Computed values

Q: What does GGA-PBEsol give for ordered Ga0.5Al0.5N [P3m1]?
A: The elastic tensor component C33 is 374.9 GPa, the elastic tensor component C44 is 98.61 GPa, the Poisson's ratio ν_H in the Hill approximation is 0.258, the empirically estimated Vickers hardness is 16.98 GPa, the longitudinal wave velocity of the polycrystalline aggregate is 8.534 km s⁻¹ and the shear sound speed (polycrystalline) is 4.870 km s⁻¹.

Q: What does GGA-PBE give for Ni2Si2Y [I4/mmm]?
A: The elastic tensor component C33 is 222.0 GPa, the elastic tensor component C44 is 86.48 GPa, the Poisson's ratio ν_H in the Hill approximation is 0.275, the longitudinal wave velocity of the polycrystalline aggregate is 6.341 km s⁻¹, the shear sound speed (polycrystalline) is 3.532 km s⁻¹ and the θ_D from the mean sound velocity is 473.9 K.

Q: What does GGA-PBEsol give for ordered Ge0.2Si0.8 [R-3m]?
A: The elastic tensor component C33 is 184.5 GPa and the elastic tensor component C44 is 54.08 GPa.

Task: estimate the GFN1-xTB (tight binding) result for W3TiS3Se5 [P3m1].
Answer: elastic tensor component C33 80.94 GPa and elastic tensor component C44 5.63 GPa

Task: estimate the r²SCAN result for ordered In0.5Al0.5P [P-4m2] (on the lattice of GaAlP2).
Answer: elastic tensor component C33 153.4 GPa and elastic tensor component C44 50.84 GPa

Task: estimate the GGA-PBE result for Cu2GaAlO4 [P-3m1] (on the lattice of Cu2InAlO4).
Answer: elastic tensor component C33 330.9 GPa, elastic tensor component C44 39.49 GPa, Poisson's ratio ν_H in the Hill approximation 0.262, longitudinal wave velocity of the polycrystalline aggregate 5.791 km s⁻¹, shear sound speed (polycrystalline) 3.290 km s⁻¹ and θ_D from the mean sound velocity 472.7 K

Q: What does GFN1-xTB (tight binding) give for Mo3ReS8 [P-6m2] (remark: doubtful: it relaxed to a cell whose proportions differ from the given one's by over 8%)?
A: The elastic tensor component C33 is 78.91 GPa, the elastic tensor component C44 is 5.11 GPa and the Poisson's ratio ν_H in the Hill approximation is 0.343.

Task: estimate the GGA-PBE result for ordered In0.5Ga0.5N [R-3m].
Answer: elastic tensor component C33 381.0 GPa, elastic tensor component C44 95.54 GPa, Poisson's ratio ν_H in the Hill approximation 0.360, longitudinal wave velocity of the polycrystalline aggregate 5.702 km s⁻¹, shear sound speed (polycrystalline) 2.664 km s⁻¹ and θ_D from the mean sound velocity 396.9 K

Q: What does LDA give for HfSSe [P3m1]?
A: The elastic tensor component C33 is 56.54 GPa and the elastic tensor component C44 is 17.24 GPa.

Q: What does GGA-PBEsol give for Ta2Al3 [P4/m] (on the lattice of Ta2Ga3)?
A: The elastic tensor component C33 is 234.3 GPa and the elastic tensor component C44 is 122.3 GPa.

Q: What does GGA-PBE give for alpha-alane (AlH3)?
A: The elastic tensor component C33 is 110.8 GPa and the elastic tensor component C44 is 49.81 GPa.

In experiments on AlN (P63mc), the C33 is 395 GPa (hexagonal, single crystal, 298 K), the C44 is 124.6 GPa (single crystal, ultrasonic pulse-echo), the Poisson's ratio is 0.24 (ceramic), the Vickers hardness is 1225 kgf/mm² (298 K), the longitudinal speed of sound is 11.27 km/s and the transverse speed of sound is 6280 m/s (ceramic).
Q: What does GGA-PBEsol give for wurtzite AlN?
A: The elastic tensor component C33 is 355.5 GPa, the elastic tensor component C44 is 111.7 GPa, the Poisson's ratio ν_H in the Hill approximation is 0.253, the empirically estimated Vickers hardness is 18.08 GPa, the longitudinal wave velocity of the polycrystalline aggregate is 10.55 km s⁻¹ and the shear sound speed (polycrystalline) is 6.067 km s⁻¹.

Task: estimate the GGA-PBEsol result for CdZnTe2 [P-4m2].
Answer: elastic tensor component C33 63.06 GPa, elastic tensor component C44 25.10 GPa, Poisson's ratio ν_H in the Hill approximation 0.323, longitudinal wave velocity of the polycrystalline aggregate 3.481 km s⁻¹, shear sound speed (polycrystalline) 1.779 km s⁻¹ and θ_D from the mean sound velocity 189.5 K

Task: estimate the GGA-PBEsol result for C2SiV [P6_3mc].
Answer: elastic tensor component C33 355.7 GPa and elastic tensor component C44 69.79 GPa

Experiment gives Si (Fd-3m) a longitudinal speed of sound of 9.04 km/s and a transverse speed of sound of 5.4 km/s. Experiment gives Si (cubic, Fd-3m) a Knoop hardness of 1150 kgf/mm² (298 K). Experiment gives Si (diamond, Fd-3m) a Poisson's ratio of 0.22 (single crystal).
Q: What does r²SCAN give for 4H-Si [P63/mmc]?
A: The elastic tensor component C33 is 218.2 GPa, the elastic tensor component C44 is 57.89 GPa, the Poisson's ratio ν_H in the Hill approximation is 0.214, the empirically estimated Vickers hardness is 10.39 GPa, the longitudinal wave velocity of the polycrystalline aggregate is 9.033 km s⁻¹ and the shear sound speed (polycrystalline) is 5.446 km s⁻¹.

Task: estimate the GGA-PBE result for Ba2GaO6Ta [P4/mmm].
Answer: elastic tensor component C33 185.3 GPa, elastic tensor component C44 99.17 GPa, Poisson's ratio ν_H in the Hill approximation 0.235, longitudinal wave velocity of the polycrystalline aggregate 5.947 km s⁻¹, shear sound speed (polycrystalline) 3.502 km s⁻¹ and θ_D from the mean sound velocity 483.4 K